Computed values

1. barium tritelluride (BaTe3) in No. 113: phonons at Γ and the response to a field (r²SCAN+rVV10) εs (AMSET input) 21.4, effective energy of the polar optical phonons 13 meV
2. strontium copper oxide (Sr4Cu2O7) in No. 12, temperature: 900, bands: hse06, carriers: electrons, doping: 19: phonons at Γ and the response to a field (r²SCAN+U) εs (AMSET input) 10.5, effective energy of the polar optical phonons 43 meV
3. barium lead telluride (BaPb3Te4) in No. 166, temperature: 600, bands: hse06, carriers: holes, doping: 19: phonons at Γ and the response to a field (r²SCAN+rVV10) εs (AMSET input) 85.9, effective energy of the polar optical phonons 14 meV
4. ScAlCO in No. 186: phonons at Γ and the response to a field (r²SCAN) εs (AMSET input) 19.2, effective energy of the polar optical phonons 77 meV
5. magnesium mercury telluride (MgHg2Te3) in No. 44, temperature: 600, bands: hse06, carriers: electrons, doping: 19: phonons at Γ and the response to a field (r²SCAN+rVV10) εs (AMSET input) 15.5, effective energy of the polar optical phonons 13 meV
6. ferrielectric copper indium phosphorus sulfide: phonons at Γ and the response to a field (r²SCAN+rVV10) εs (AMSET input) 9.8, effective energy of the polar optical phonons 21 meV
7. SbAsTe3 in No. 12: phonons at Γ and the response to a field (r²SCAN+rVV10) εs (AMSET input) 99.6, effective energy of the polar optical phonons 15 meV
8. ordered Hg0.25Zn0.75Te in No. 121, temperature: 600, bands: hse06, carriers: electrons, doping: 19: phonons at Γ and the response to a field (r²SCAN+rVV10) εs (AMSET input) 12.5, effective energy of the polar optical phonons 17 meV
9. Sn2SiSe6 in C2/c: phonons at Γ and the response to a field (r²SCAN+rVV10) εs (AMSET input) 10.3, effective energy of the polar optical phonons 18 meV
10. orthorhombic distrontium germanide: phonons at Γ and the response to a field (r²SCAN) εs (AMSET input) 24.9, effective energy of the polar optical phonons 17 meV
11. CdBe2Se3 in Cc: phonons at Γ and the response to a field (r²SCAN) εs (AMSET input) 9.0, effective energy of the polar optical phonons 37 meV
12. AgCuZnSiTe4 in No. 82: phonons at Γ and the response to a field (r²SCAN+rVV10) εs (AMSET input) 12.7, effective energy of the polar optical phonons 23 meV
13. AgCuCdSiSe4 in I-4, temperature: 600, bands: hse06, carriers: electrons, doping: 19: phonons at Γ and the response to a field (r²SCAN) εs (AMSET input) 10.6, effective energy of the polar optical phonons 23 meV
14. Ba3Sb2P in No. 189: phonons at Γ and the response to a field (r²SCAN) εs (AMSET input) 13.3, effective energy of the polar optical phonons 19 meV
15. LiSrSb in Pnma: phonons at Γ and the response to a field (r²SCAN+rVV10) εs (AMSET input) 16.2, effective energy of the polar optical phonons 21 meV
16. sodium indium selenide (NaInSe2) in No. 166: phonons at Γ and the response to a field (r²SCAN+rVV10) εs (AMSET input) 15.3, effective energy of the polar optical phonons 27 meV
17. Zn3BeTe4 in I-42m, temperature: 900, bands: hse06, carriers: holes, doping: 19: phonons at Γ and the response to a field (r²SCAN+rVV10) εs (AMSET input) 9.9, effective energy of the polar optical phonons 27 meV
18. thallium lanthanum fluoride (TlLaF4) in No. 123: phonons at Γ and the response to a field (r²SCAN+rVV10) εs (AMSET input) 12.8, effective energy of the polar optical phonons 39 meV
19. ordered Mg0.75Cd0.25Se in No. 215: phonons at Γ and the response to a field (r²SCAN+rVV10) εs (AMSET input) 7.3, effective energy of the polar optical phonons 34 meV
20. Mg2PN3 in No. 36: phonons at Γ and the response to a field (r²SCAN+rVV10) εs (AMSET input) 9.2, effective energy of the polar optical phonons 91 meV
21. strontium bismuth oxide (Sr5Bi2O2) in No. 123: phonons at Γ and the response to a field (r²SCAN+rVV10) εs (AMSET input) 18.2, effective energy of the polar optical phonons 25 meV
22. YNbO2(SeO3)2 in No. 14: phonons at Γ and the response to a field (r²SCAN) εs (AMSET input) 7.5, effective energy of the polar optical phonons 48 meV
23. zinc-blende Ge0.5Si0.5: phonons at Γ and the response to a field (r²SCAN) εs (AMSET input) 13.0
24. B4 magnesium selenide: phonons at Γ and the response to a field (r²SCAN) εs (AMSET input) 6.7, effective energy of the polar optical phonons 42 meV